Calculations on [Sb(C₅H₇O₂)(OH)₂] in water (seesaw, singlet, ligand bound by 2 carbonyl O; ligand, in any protonation state: acetylacetonate) with B3LYP-D4/C-PCM with 12 explicit outer waters yield a mean bond length from Sb to the ligand's carbonyl O of 2.250 Å, a mean Sb–O(hydroxo) distance of 2.034 Å, a number of hydrogen bonds accepted from the solute by outer-shell water molecules of 2 and a number of hydrogen bonds donated to the solute by outer-shell water molecules of 5.